Calculated properties

r2SCAN gives Zn at the bcc Mo Σ11 (113)[1-10] symmetric tilt boundary (solute on the Mo site 2.0 Å away from the interface plane, boundary area of 0.99 nm² per solute atom) (remark: this method missed its lab check) a segregation energy from a substitutional site in bulk Mo (negative if bound) of -0.25 eV.